{"compound": "Sc2SnSi3O11", "space_group": "P1", "method": "rVV10", "bulk modulus B [GPa]": 47}
{"compound": "β-Sn", "space_group": "I41/amd", "method": "HSEsol", "density of states within about 0.2 eV of the Fermi energy [states/eV per atom]": 0.411, "mean Fermi speed [10⁵ m/s]": 14.46}
{"compound": "AlTaPt2", "space_group": "Pmm2", "method": "HISS+SOC", "density of states within about 0.2 eV of the Fermi energy [states/eV per atom]": 0.264, "mean Fermi speed [10⁵ m/s]": 7.302}
{"compound": "MgCd2Zn2S5", "space_group": "Imm2", "system": "+0.5% biaxial strain in the (001) plane", "method": "HSEsol", "calculated minimum direct band gap [eV]": 2.719, "ΔE vs. the undeformed cell [meV per atom]": 0.234, "avg. in-plane stress (+ = tension) [GPa]": 0.337}
{"compound": "cotunnite-type ZrO2", "space_group": "Pnma", "expt.": "ZrO2 (monoclinic, P21/c): highest zone-centre phonon = 757 cm⁻¹ (highest Raman-active mode, Raman spectroscopy)", "method": "r2SCAN meta-GGA", "remark": "without LO-TO splitting", "highest optical phonon frequency at Γ [1/cm]": 691}
{"compound": "1T-VSe2", "method": "r2SCAN+D3(BJ)+SOC", "net magnetic moment μ [Bohr magnetons per atom]": 0.36}
{"compound": "zinc-blende InSb", "system": "+2.4% uniaxial strain along [110]", "expt.": "unstrained InSb (zincblende, F-43m): band gap = 0.17 eV (300 K)", "method": "DFT (PBEsol)", "remark": "doubtful: the gap is so narrow that the bands may be crossed or inverted", "calculated VBM–CBM gap [eV]": 0.02}
{"compound": "BaBiAsO6", "space_group": "P312", "method": "MACE-MPA-0 (machine-learned potential)", "average volume per atom [Å3/atom]": 16.2}
{"compound": "BaGeAs", "space_group": "P-6m2", "method": "DFT (PBEsol)", "average volume per atom [Å3/atom]": 27.9}
{"compound": "Al2Se5", "space_group": "C2/m", "system": "-2% uniaxial strain along [010]", "method": "DFT-LDA", "remark": "without LO-TO splitting", "highest optical phonon frequency at Γ [1/cm]": 452}
{"compound": "NiCo2Al3", "space_group": "P4/mmm", "method": "DFT (PBEsol)", "average volume per atom [Å3/atom]": 11.4}
{"compound": "Cd3SnSe4", "space_group": "I-42m", "system": "-1% uniaxial strain along [100]", "method": "HSEsol", "calculated VBM–CBM gap [eV]": 1.50}